Q: What does r2SCAN with HSE06 band edges give for a V_Ti center in PbTi2O6 (C2/m) (in equilibrium with the competing phases the host would decompose into)?
A: The formation energy at the VBM for charge state +3 is -0.54 eV, the formation energy at the VBM for charge state +1 is 1.97 eV, the formation energy at the VBM for charge state 0 is 3.47 eV, the formation energy at the VBM for charge state -1 is 4.98 eV, the formation energy at the VBM for charge state -2 is 6.92 eV and the formation energy at the VBM for charge state -3 is 9.73 eV.

Q: What does r2SCAN with HSE06 band edges give for a V_Se center in AgCuAl2Se4 (I-42m) (growth conditions giving the lowest defect formation energy)?
A: The formation energy at the VBM for charge state +2 is 1.60 eV, the formation energy at the VBM for charge state +1 is 2.60 eV, the formation energy at the VBM for charge state 0 is 2.08 eV, the formation energy at the VBM for charge state -1 is 3.14 eV and the formation energy at the VBM for charge state -2 is 5.01 eV.

Q: What does DFT (r2SCAN) give for the (H_i–H_i) defect complex in alpha-quartz SiO2?
A: The complex binding energy for H_i′ + H_i^• -> (H_i–H_i)^× (positive = bound) is 3.77 eV.

Task: estimate the hybrid DFT (HSE06) result for the (001) surface of Zn3Mn3O8 (C2/m) (ending in Zn over O, from the bulk band edges).
Answer: ionization potential (IP) 6.55 eV